DFT results

CdHfCl6 (P-31c) by r²SCAN+rVV10 -> Bader partial charge averaged over Cd sites 1.23 e, Bader partial charge averaged over Hf sites 2.51 e, Bader partial charge averaged over Cl sites -0.62 e
Y₄GaPTe₂ (P2/m) by r²SCAN+rVV10 -> Bader partial charge averaged over Y sites 1.71 e, Bader partial charge averaged over Ga sites -2.03 e, Bader partial charge averaged over P sites -1.99 e, Bader partial charge averaged over Te sites -1.41 e
Ti₂Mn (I4/mmm) by DFT-r2SCAN -> Bader partial charge averaged over Ti sites 0.83 e, Bader partial charge averaged over Mn sites -1.65 e
Mg3IrSn3 (P63/mmc) by DFT-r2SCAN -> Bader partial charge averaged over Mg sites 1.53 e, Bader partial charge averaged over Ir sites -3.46 e, Bader partial charge averaged over Sn sites -0.37 e